First-principles data

When a Ga atom (neighbours O at 1.84, 1.98, 1.98 and 2.01 Å; H at 1.60 Å; nearest metal Ga at 2.92 Å; 1.6 Å from the defect) at an O vacancy holding two H (charge 0; as two H on metals; the missing O was bonded to 3 Ga; nearest metals Ga at 1.6 Å, Ga at 1.8 Å, Ga at 2.7 Å, Ga at 2.8 Å and Ga at 3.4 Å) in amorphous Ga₂O₃ (a-Ga₂O₃) is calculated with r²SCAN (remark: such values missed their lab check; a learned potential made the glass), the C_Q(⁷¹Ga) is 4.6 MHz and the EFG asymmetry parameter η is 0.71.
We ran ωB97M-V//r2SCAN+rVV10 on the reaction Ru(chd)(CO)2* + H2 → Ru(chd)(CO)2(H2) (which leaves the surface) on methylated amorphous SiO2 (a model of SiOCH), with 2.8 Si-CH3 and 1.4 OH per nm², carrying the product of Ru(chd)(CO)3 → Ru(chd)(CO)2* + CO (1.45 nm² supercell) (remark: not checked against measurements; one patch of a glass that a learned potential made; the slab may have a lower form) and found that its activation barrier from the adsorbed state is 0.40 eV, its ETS − E(separated reactants) is 0.30 eV, its ΔE_rxn (separated reactants → adsorbed products) is -0.41 eV, its reaction energy between isolated reactants and isolated products is 0.17 eV and its byproduct desorption energy, E_des is 0.59 eV.
When the B_Ge–V_Si pair in zinc-blende Si₀.₅Ge₀.₅ (an ordered alloy, charge -1, spin 1, about C3v symmetry, nucleus: Si with 4 Ge at 2.40 to 2.42 Å, 2.42 Å from the atom with the most spin, mean of 6 alike) is calculated with HSE06 (remark: the ground state is unsure; the isotropic part lacks core polarization), the Si-29 contact hyperfine constant is -15.3 MHz and the b(²⁹Si) (A∥ = a + 2b) is -3.13 MHz.
When an O atom (bonded to 2 In and 2 Zn; 2.89 Å from the defect) at interstitial H (charge -1; as H on metal; nearest metals Zn at 1.8 Å, In at 1.8 Å, In at 2.6 Å, In at 3.2 Å and Ga at 3.3 Å) in amorphous InGaZnO4 is calculated with HSE06 on r2SCAN geometries (remark: such values missed their lab check; a learned potential made the glass; usually not the lowest form at this charge; includes a lasting rearrangement of the glass; the sign means little, as η is near 1), the ¹⁷O quadrupolar coupling constant C_Q is 3.72 MHz.